Simulation summary

r²SCAN predicts that orthorhombic RaZnOS (Cmcm) has a nearest neighbours (Zn–O) of 1.99 Å, a nearest neighbours (Zn–S) of 2.35 Å and a nearest neighbours (Ra–O) of 2.93 Å.
r²SCAN gives orthorhombic Mg9Pd11Ga4 (Cmmm) a volume of 15.8 Å³ per atom.